Zr5PtFe4 (P4/mmm), no spin | rMS-RPBEl | volume: 16 Å³ per atom
Ta2IrAl3 (P63/mmc), at 8 GPa | r2SCAN meta-GGA | lattice constant a: 5.065 Å | lattice constant c: 7.947 Å | density: 11.95 g/cm³ | mean distance to the nearest neighbour: 2.604 Å | shortest distance from Ta to its first shell of neighbours: 2.848 Å | longest distance from Ta to its first shell of neighbours: 3.133 Å